First-principles data

Compound  Symmetry  System  Theory  Result
CdF4Mg  Cmmm  (100) slab, 3.5 Å thick film  PBEsol  mean distance to the nearest neighbour 2.077 Å; distance between the film's outermost nuclei 2.878 Å; shortest distance between two atoms 1.986 Å
PtS2  P-3m1  sheet, thickness of 2 layers  PBE+D3(BJ)  electron effective mass 0.37 m_e